Simulation summary

- bulk GaF3 [R-3c], etch reaction GaF3(s) + 3 CH3SH(g) → Ga(SCH3)3(g) + 3 HF(g): rev-vdW-DF2//r²SCAN+rVV10 (remark: only r2SCAN+rVV10 has a lab check's verdict) overall reaction energy per atom removed 1.70 eV